A two-dimensional crystal of VSeTe (+1% biaxial strain in its plane) was studied in AM05, where its net spin moment equals 0.33 Bohr magnetons per atom.